Within SevenNet-0 (machine-learned potential), Ta4AlW5 [P4/mmm] is found to have an atomic volume of 16.8 Å³ per atom.

GaBAsSb [I212121] was studied in PET-OMat-S+D3(BJ) (machine-learned potential), where its atomic volume equals 20.2 Å³ per atom.

Within DFT-LDA, ZnCuYLa [F-43m, No. 216] is found to have an atomic volume of 21.9 Å³ per atom.

Within DFT (PBEsol), Sc2Se2Te [Immm, No. 71] (at 2 GPa) is found to have an atomic volume of 24.7 Å³ per atom.

Within r2SCAN meta-GGA, AlGa4TlSb6 [P3m1, No. 156] is found to have an atomic volume of 30.3 Å³ per atom.

Sn2Zn2Sb3P [C2, No. 5] was studied in HSE06 hybrid DFT, where its atomic volume equals 29.2 Å³ per atom.

Within DFT (PBEsol), GaV3O6 [R3, No. 146] is found to have an atomic volume of 9.8 Å³ per atom.

ZnCdBe2Te4 [P3m1, No. 156] was studied in HISS+SOC, where its atomic volume equals 26.8 Å³ per atom.